{"formula": "near-interface V_S–O defect in an a-Al2O3/ML MoS2 stack", "case": "located in the single layer of MoS2, 1.5 Å off interface #1", "xc": "HISS", "remark": "one site in one model; shallow levels aren't counted", "stable charge across the gap of monolayer MoS2 [e]": 0.00}